Simulation summary

| Formula | Symmetry | System | Theory | Remark | Net spin on the atom (in its Voronoi cell) [electrons] |
|---|---|---|---|---|---|
| 3C-CSi | F-43m | substitutional Rh on the Si site (RhSi), 3C polytype, charge -1, spin 1, about Cs symmetry, nucleus: Rh with 4 C at 2.02 Å, part of the defect and with the most spin | PBEsol on HSE06 geometries | the ground state is unsure | 0.269 |